Calculated properties

Q: What does DFT (r2SCAN) give for Ba2Cd6BiSb (space group Amm2)?
A: The density of states within about 0.2 eV of the Fermi level is 0.204 states/eV per atom.

Q: What does PBEsol+SOC give for Ti4IrZn (space group P4/mmm)?
A: The density of states within about 0.2 eV of the Fermi level is 0.678 states/eV per atom.

Task: estimate the hybrid DFT (HSE06) result for TaSi3Ge4 (space group Pm) (remark: doubtful: a missing or small moment may come from starting with too little spin, or none).
Answer: density of states within about 0.2 eV of the Fermi level 0.458 states/eV per atom

Task: estimate the OFR2 result for Nb3Co2Cu (space group P-3m1) (+2% uniaxial strain along [11-20]).
Answer: density of states within about 0.2 eV of the Fermi level 0.860 states/eV per atom, energy relative to the unstrained cell 3.383 meV/atom and uniaxial stress, positive in tension 3.957 GPa

Task: estimate the TM result for HfNbV2C4 (space group Cmmm).
Answer: density of states within about 0.2 eV of the Fermi level 0.505 states/eV per atom

Q: What does DFT (PBEsol) give for NbNi2Si3 (space group P-4m2)?
A: The density of states within about 0.2 eV of the Fermi level is 0.525 states/eV per atom, the shear modulus (Hill average) is 65.45 GPa, the Young's modulus (Hill average) is 173.3 GPa, the elastic constant C11 is 271.7 GPa, the elastic constant C12 is 66.93 GPa and the elastic constant C13 is 136.1 GPa.

Task: estimate the LDA+U result for ThCr2Si2-type SmIr2Si2.
Answer: density of states within about 0.2 eV of the Fermi level 0.554 states/eV per atom, spin polarisation near the Fermi level 40.37 % and largest spin moment on one atom 5.617 μB

Q: What does DFT (r2SCAN) give for Mn2CoGa (space group P4mm)?
A: The density of states within about 0.2 eV of the Fermi level is 0.560 states/eV per atom, the mean Fermi velocity is 3.252 10⁵ m/s and the spin polarisation near the Fermi level is -23.78 %.

Task: estimate the DFT (r2SCAN) result for Cd3Sn (space group P4/mmm) (lattice parameters set to In3Sn values) (remark: doubtful).
Answer: density of states within about 0.2 eV of the Fermi level 0.460 states/eV per atom and mean Fermi velocity 11.79 10⁵ m/s

Q: What does HSE03 give for ScCo2Zr (space group Fm-3m)?
A: The density of states within about 0.2 eV of the Fermi level is 0.410 states/eV per atom, the spin polarisation near the Fermi level is 30.06 % and the largest spin moment on one atom is 1.571 μB.

Task: estimate the SOGGA result for EuAgSeF (space group P4/nmm).
Answer: density of states within about 0.2 eV of the Fermi level 2.484 states/eV per atom, spin polarisation near the Fermi level 98.60 % and largest spin moment on one atom 6.585 μB

Q: What does r2SCAN+D3(BJ) give for Y3SbSe2 (space group Immm) (lattice parameters set to Y3SbTe2 values)?
A: The density of states within about 0.2 eV of the Fermi level is 0.500 states/eV per atom.

Task: estimate the OFR2 result for MnP-type nickel germanide (+2% uniaxial deformation along [001]).
Answer: density of states within about 0.2 eV of the Fermi level 0.339 states/eV per atom, energy relative to the unstrained cell 2.085 meV/atom and uniaxial stress, positive in tension 2.023 GPa

Task: estimate the DFT (r2SCAN) result for MgCd2Sn2Se5 (space group R3m).
Answer: density of states within about 0.2 eV of the Fermi level 0.020 states/eV per atom

Task: estimate the SCAN+rVV10 result for CaFe2Si2 (space group I4/mmm) (under uniaxial strain of +2% in the [100] direction, other dimensions fixed).
Answer: density of states within about 0.2 eV of the Fermi level 0.409 states/eV per atom, spin polarisation near the Fermi level 49.37 %, largest spin moment on one atom 2.199 μB, energy relative to the unstrained cell 4.360 meV/atom and uniaxial stress, positive in tension 3.325 GPa

Q: What does r2SCAN+rVV10 give for Hf2CoZnGe2 (space group P3m1)?
A: The density of states within about 0.2 eV of the Fermi level is 0.528 states/eV per atom.

Q: What does mBEEF give for Rb2SrIn (space group P4/mmm) (lattice parameters set to Ba2SrIn values) (remark: doubtful)?
A: The density of states within about 0.2 eV of the Fermi level is 1.044 states/eV per atom and the mean Fermi velocity is 2.589 10⁵ m/s.

Task: estimate the MS1 result for CaMgAgAuCd (space group C2221).
Answer: density of states within about 0.2 eV of the Fermi level 0.452 states/eV per atom

Task: estimate the DFT (PBEsol) result for PdInSn (space group P42/mmc).
Answer: density of states within about 0.2 eV of the Fermi level 0.351 states/eV per atom, Drude plasma energy (mean over directions) 6.315 eV, Drude plasma energy (in the basal plane) 6.374 eV, Drude plasma energy (along c) 6.195 eV, resistivity times mean free path, ρλ (mean over directions) 12.72 10⁻¹⁶ Ω m² and resistivity times mean free path, ρλ (in the basal plane) 12.41 10⁻¹⁶ Ω m²

Task: estimate the rVV10 result for titanium monofluoride (space group R-3m) (under 6 GPa).
Answer: density of states within about 0.2 eV of the Fermi level 0.338 states/eV per atom and mean Fermi velocity 1.610 10⁵ m/s

Task: estimate the DFT (r2SCAN) result for SnGe9 (space group I-4m2).
Answer: density of states within about 0.2 eV of the Fermi level 0.012 states/eV per atom

Q: What does DFT (PBEsol) give for ZrPdSn (space group P63/mmc)?
A: The density of states within about 0.2 eV of the Fermi level is 0.669 states/eV per atom and the energy relative to the F-43m structure is 95.75 meV/atom.

Task: estimate the rev-vdW-DF2 result for ZnRh2NiC (space group P4/mmm).
Answer: density of states within about 0.2 eV of the Fermi level 0.273 states/eV per atom

Q: What does rVV10 give for MoNbS2Se2 (space group P-6m2) (lattice parameters set to MoVS2Se2 values)?
A: The density of states within about 0.2 eV of the Fermi level is 0.590 states/eV per atom.

Task: estimate the hybrid DFT (HSE06) result for Mo2Si (space group P4/nmm).
Answer: density of states within about 0.2 eV of the Fermi level 0.512 states/eV per atom

Q: What does DFT-LDA give for A15 Ti3Hg?
A: The density of states within about 0.2 eV of the Fermi level is 0.898 states/eV per atom.

Q: What does optB88-vdW give for Pt5Au (space group P4/mmm) (+1.2% biaxial strain in the (001) plane)?
A: The density of states within about 0.2 eV of the Fermi level is 1.553 states/eV per atom, the energy relative to the unstrained cell is 2.051 meV/atom and the mean in-plane stress, positive in tension is 1.619 GPa.

Q: What does LAK give for Ga2In2AsSb3 (space group R3m)?
A: The density of states within about 0.2 eV of the Fermi level is 0.048 states/eV per atom.

Task: estimate the SCAN result for LaYPS (space group R3m).
Answer: density of states within about 0.2 eV of the Fermi level 0.336 states/eV per atom and mean Fermi velocity 6.993 10⁵ m/s

Task: estimate the DFT-LDA result for ScNiCuZn (space group F-43m).
Answer: density of states within about 0.2 eV of the Fermi level 0.569 states/eV per atom and mean Fermi velocity 5.286 10⁵ m/s

Task: estimate the DFT (PBEsol) result for Ru2IrNi2Al5 (space group P4mm).
Answer: density of states within about 0.2 eV of the Fermi level 0.429 states/eV per atom, shear modulus (Hill average) 108.0 GPa, Young's modulus (Hill average) 275.4 GPa, elastic constant C11 306.1 GPa, elastic constant C12 159.5 GPa and elastic constant C13 139.2 GPa

Q: What does hybrid DFT (HSE06) give for Ti2PdSi2 (space group Immm)?
A: The density of states within about 0.2 eV of the Fermi level is 0.538 states/eV per atom, the shear modulus (Hill average) is 92.74 GPa, the Young's modulus (Hill average) is 235.4 GPa, the Poisson's ratio (Hill average) is 0.269, the longitudinal speed of sound in a polycrystal is 7.117 km/s and the transverse speed of sound in a polycrystal is 3.999 km/s.